Al3InAs3Sb in P3m1, (11-20) surface plane, 8.3 Å thick by GAM (remark: doubtful: it includes the strain energy of another functional's geometry) → surface energy 0.39 J/m²
AlGa2As3 in Cc, (010) surface plane, 3.5 Å thick by MACE-MPA-0 (machine-learned potential) → surface energy 0.53 J/m²
CdYCsBr6 in P312, (11-20) surface plane, 3.6 Å thick by optB88-vdW (remark: doubtful: it includes the strain energy of another functional's geometry) → surface energy 0.22 J/m²
Pb3SeTe2 in Immm, (001) surface plane, 6.7 Å thick by SevenNet-0 (machine-learned potential) → surface energy 0.29 J/m²
Ta3O7F in Cmmm, (010) surface plane, 10.7 Å thick by HSE06 → surface energy 1.18 J/m²
BiCaLi in Pnma, (100) surface plane, 15.4 Å thick by vdW-DF-C09 (remark: doubtful: it includes the strain energy of another functional's geometry) → surface energy 1.13 J/m²
Mn2TiO6 in P-31m, (10-10) surface plane, 12.4 Å thick by PET-OMat-S (machine-learned potential) (remark: not the ground state) → surface energy 1.61 J/m²
Zr2Lu2O7 in C2/m, (110) surface plane, 10.9 Å thick by r2SCAN+rVV10 (remark: doubtful: it includes the strain energy of another functional's geometry) → surface energy 1.46 J/m²
Bi4SeTe5 in C2/m, (010) surface plane, 8.7 Å thick by PBEsol → surface energy 0.33 J/m²
AlAg4Au in Cmmm, (010) surface plane, 18.8 Å thick by PBEsol → surface energy 1.20 J/m²
PtCoZr4 in P4/mcc, (101) surface plane, 8.3 Å thick by PET-OMat-S (machine-learned potential) → surface energy 1.64 J/m²
Bi2SnBa in Cmcm, (010) surface plane, 12.3 Å thick by HSE06 (remark: doubtful: it includes the strain energy of another functional's geometry) → surface energy 0.41 J/m²
BiRu2Sc in Fm-3m, (110) surface plane, 6.8 Å thick by HSE12s+SOC (remark: doubtful: it includes the strain energy of another functional's geometry) → surface energy 1.77 J/m²
GaCoTi2 in P4/mmm, (110) surface plane, 7.8 Å thick by r2SCAN+rVV10 → surface energy 2.00 J/m²
Hf2FeCu in P4/mmm, (110) surface, 8.8 Å film by r2SCAN (remark: doubtful) → surface energy 1.97 J/m²
Y4SeS2 in R-3m, (11-20) surface plane, 9.6 Å thick by PET-OMAD-S (machine-learned potential) → surface energy 1.07 J/m²
Al4Ni3Pt in I4/mmm, (100) surface plane, 6.2 Å thick by HSE06 (remark: doubtful: it includes the strain energy of another functional's geometry) → surface energy 1.58 J/m²
CaIrSn in P-62m, (10-10) surface, 12.4 Å film by MS0 (remark: doubtful: it includes the strain energy of another functional's geometry) → surface energy 1.23 J/m²
Cu2Pt in P-3m1, (11-20) surface plane, 6.7 Å thick by r2SCAN → surface energy 1.93 J/m²
Ag2MgGeTe4 in I-42m, (100) surface plane, 9.5 Å thick by HSE06 → surface energy 0.53 J/m²
Au2Nb in P6/mmm, (11-20) surface plane, 9.2 Å thick by r2SCAN → surface energy 1.90 J/m²
Al3IrHf3Si2 in P-62m, (10-10) surface plane, 17.0 Å thick by optB88-vdW (remark: doubtful: it includes the strain energy of another functional's geometry) → surface energy 1.54 J/m²
BiCa in P4/mmm, (110) surface plane, 5.2 Å thick by PBEsol → surface energy 0.60 J/m²
CdPb2SeTe2 in P3m1, (11-20) surface plane, 10.9 Å thick by HSE06 → surface energy 0.24 J/m²
bismuth indate (BiInO3) in R3c, (11-20) surface plane, 8.8 Å thick by HISS+SOC (remark: doubtful: it includes the strain energy of another functional's geometry) → surface energy 0.99 J/m²
MnTa4 in I4/m, (101) surface plane, 8.6 Å thick by PET-OMat-S (machine-learned potential) → surface energy 2.72 J/m²
ZnCd2S2Te in Imm2, (010) surface plane, 8.4 Å thick by HSE12+SOC (remark: doubtful: it includes the strain energy of another functional's geometry) → surface energy 0.34 J/m²
BiAuMgTe3 in P21/m, (110) surface plane, 7.8 Å thick by HSE12s (remark: doubtful: it includes the strain energy of another functional's geometry) → surface energy 0.04 J/m²
orthorhombic perovskite calcium ruthenium trioxide, (001) surface plane, 5.3 Å thick by MACE-MPA-0 (machine-learned potential) → surface energy 1.11 J/m²
Pd4CaGe2 in P42/mnm, (001) surface plane, 7.7 Å thick by PET-OMat-S (machine-learned potential) → surface energy 1.18 J/m²
PdPt4Zr in Cmcm, (010) surface plane, 17.8 Å thick by r2SCAN+SOC (remark: doubtful: it includes the strain energy of another functional's geometry) → surface energy 2.34 J/m²
Nb3Se4 in P63/m, (0001) surface, 5.1 Å film by r2SCAN → surface energy 0.94 J/m²